Calculated properties

HSE06 gives LuCr2Si2 in I4/mmm (remark: without LO-TO splitting) a maximum zone-center phonon frequency (no LO-TO splitting) of 461 cm⁻¹. HSE06 gives 8H-zinc monosulfide (at 6 GPa) a calculated band gap E$_{g}$ of 3.71 eV. As measured, ZnS (8H, P63mc) at ambient pressure has a band gap of 3.83 eV. PET-MAD-S 1.6 (machine-learned potential) gives Zn$_{4}$MgSr in P6/mmm, No. 191 an arithmetic mean of the Voigt and Reuss shear moduli of 35.55 GPa, a VRH Young's modulus of 87.01 GPa, an elastic stiffness constant C$_{11}$ of 120.5 GPa, an elastic stiffness constant C$_{12}$ of 35.22 GPa, an elastic stiffness constant C$_{13}$ of 18.30 GPa and an elastic stiffness constant C$_{33}$ of 94.33 GPa. HSE06 gives AlCdSiN$_{3}$ in P2$_{1}$, No. 4 (remark: without LO-TO splitting) a maximum zone-center phonon frequency (no LO-TO splitting) of 917 cm⁻¹. HISS+SOC predicts that Hg3Zn2S5 in R3m has a calculated band gap E$_{g}$ of 1.39 eV. PBEsol+SOC predicts that Pd$_{2}$LaSrP$_{2}$ in P$\bar{3}$m1, No. 164 (remark: doubtful: it includes the strain energy of another functional's geometry) has a ΔE$_{f}$ of -1.19 eV per atom. optB88-vdW predicts that L10 iron platinum in P4/mmm, No. 123 has a frequency of the lowest Γ-point optical mode (negative values denote imaginary frequencies) of 152.5 cm⁻¹. HSE06 gives CuSrP in P6$_{3}$/mmc, No. 194 (remark: doubtful) a calculated band gap E$_{g}$ of 0.68 eV. r2SCAN50 gives AlGa$_{3}$PAs$_{3}$ in Pmm2, No. 25 a V/N of 21.6 Å^3/atom. HSE06 predicts that Fe$_{4}$Eu$_{2}$AsP$_{3}$ in Amm2, No. 38 (on the lattice of Eu2Pd4AsP3) has a largest local magnetic moment (spin contribution) of 6.923 μ_B. HSE06+D3(BJ) gives Pt$_{3}$HfS$_{8}$ in P$\bar{3}$m1, No. 164 (+1.5% biaxial strain in the (0001) plane) a calculated direct gap E$_{g}$,dir of 1.470 eV, a ΔE vs. the undeformed cell of 6.194 meV/atom and a half-trace of the in-plane stress tensor (compression negative) of 3.623 GPa. HSE12s+SOC gives rocksalt hafnium(IV) carbide a DOS within ~0.2 eV of E$_{F}$ of 0.103 states/eV per atom. B1WC predicts that SiGe in R$\bar{3}$m, No. 166 (-1.5% biaxial strain in the (0001) plane) has a calculated band gap E$_{g}$ of 0.96 eV. In the lab, Si0.5Ge0.5 (alloy, amorphous) shows an optical gap of 1.45 eV (film, hydrogenated a-Si,Ge:H, about 50 at.% Ge, glow discharge, Tauc plot). PBEsol+DMFT predicts that V$_{2}$NbS$_{3}$ in R32, No. 155 has a largest screened d-shell local moment in the paramagnetic phase of 0.472 μ_B, a maximum short-time (τ = 0) d-shell moment of 1.961 μ_B and a quasiparticle mass renormalisation of 1.403. PET-MAD-S 1.6+D3(BJ) (machine-learned potential) predicts that GaInSTe in P$\bar{3}$m1, No. 164 has a frequency of the lowest Γ-point optical mode (negative values denote imaginary frequencies) of 21.12 cm⁻¹. PBEsol predicts that AlGa$_{2}$SbTe$_{3}$ in Cm, No. 8 has a K$_{0}$ of 32 GPa. PET-OMat-S+D3(BJ) (machine-learned potential) predicts that Pt3ZnO6 in Cmmm has a directionally averaged lattice thermal conductivity κ$_{L}$ at 300 K of 26.37 W m⁻¹ K⁻¹ and an orientation-averaged phonon thermal conductivity at 300 K for isotopically pure material of 26.91 W m⁻¹ K⁻¹. HISS gives HgNiRhCd in F$\bar{4}$3m, No. 216 a K$_{0}$ of 148 GPa. PBEsol+DMFT gives NbMnPt2 in I4/mmm (remark: not the ground state) a largest screened d-shell local moment in the paramagnetic phase of 3.234 μ_B and a maximum short-time (τ = 0) d-shell moment of 3.465 μ_B. r2SCAN gives SnCa$_{2}$Te$_{3}$ in Immm, No. 71 a ΔE$_{f}$ of -1.35 eV per atom. PBEsol predicts that Rh8PdPt in P4/m has a frequency of the lowest Γ-point optical mode (negative values denote imaginary frequencies) of 133.9 cm⁻¹. PBEsol predicts that Pt$_{2}$Sn$_{2}$S$_{7}$Te in Cm, No. 8 has a K$_{0}$ of 43 GPa. HSEsol+SOC gives ZnNiLa$_{2}$B in P4/mmm, No. 123 a calculated band gap E$_{g}$ of 0.00 eV. MACE-MPA-0+D3(BJ) (machine-learned potential) gives ZnIn2SnN4 in I-42m a V/N of 14.6 Å^3/atom. r2SCAN gives GaKSi in P6$_{3}$/mmc, No. 194 an average electron effective mass of 0.32 m0. MACE-MPA-0 (machine-learned potential) gives Pb$_{2}$ZrTiO$_{6}$ (lead zirconate titanate 50/50) in Cm, No. 8 (-4.5% biaxial strain in the (010) plane) a V/N of 13.6 Å^3/atom. PBEsol predicts that CoMoZrHf in P4mm, No. 99 (on the lattice of HfZrMoRh) has a frequency of the lowest Γ-point optical mode (negative values denote imaginary frequencies) of 84.64 cm⁻¹. LDA predicts that SnAu$_{2}$Ba$_{2}$ in C2/m, No. 12 has a DOS within ~0.4 eV of E$_{F}$ of 0.463 states/eV per atom. PET-MAD-S 1.6 (machine-learned potential) gives MgCa$_{3}$N in Pm$\bar{3}$m, No. 221 a K$_{0}$ of 40 GPa. rev-vdW-DF2 predicts that Sn$_{3}$Zr$_{2}$S$_{4}$Se$_{6}$ in P3m1, No. 156 has a V/N of 25.1 Å^3/atom. r2SCAN gives BiCdSrK$_{2}$Sb in I2$_{1}$2$_{1}$2$_{1}$, No. 24 (on the lattice of K2CaCdBiSb) (remark: without LO-TO splitting) a maximum zone-center phonon frequency (no LO-TO splitting) of 170 cm⁻¹. PBEsol predicts that InNb in P2$_{1}$/m, No. 11 has a DOS within ~0.2 eV of E$_{F}$ of 0.435 states/eV per atom, an average Fermi velocity of 3.842 10⁵ m/s, a Drude plasma energy ħω_p averaged over directions of 3.238 eV and a (ρλ)_avg over directions of 23.09 10⁻¹⁶ Ω m².